DFT results

Ag$_{2}$AlZr$_{2}$ (I4/mmm, No. 139), $\mathrm{v_{Zr}}$[0] center, Zr-rich / r2SCAN meta-GGA / defect formation energy: 2.03 eV
HfMg$_{2}$O$_{6}$Ti (R3, No. 146), $\mathrm{v_{O}}$[0] center, O-rich / r2SCAN meta-GGA / defect formation energy: 6.75 eV
AgCs$_{2}$Te$_{4}$V (Fddd, No. 70), $\mathrm{Va_{Ag}}$[0] center, Ag-rich / r2SCAN+rVV10 / defect formation energy: 0.87 eV
Co$_{3}$FeGaGeTi$_{2}$ (R3m, No. 160), $\mathrm{v_{Fe}}$[0] center, Fe-rich / r2SCAN meta-GGA / defect formation energy: 0.24 eV
Y2Cr2C3 (C2/m), neutral C vacancy, C-rich / r2SCAN meta-GGA / defect formation energy: 1.42 eV
SbScSe$_{3}$ (R3m, No. 160), $\mathrm{v_{Sc}}$[0] center, Sc-rich / r2SCAN+rVV10 / defect formation energy: 6.39 eV
Ca$_{2}$O$_{10}$PbSi$_{2}$Zr (P$\bar{1}$, No. 2), $\mathrm{v_{O}}$[0] center, O-rich / r2SCAN meta-GGA / defect formation energy: 2.03 eV
BBiGeO$_{5}$ (P3$_{1}$, No. 144), $\mathrm{v_{O}}$[0] center, O-rich / r2SCAN meta-GGA / defect formation energy: 2.88 eV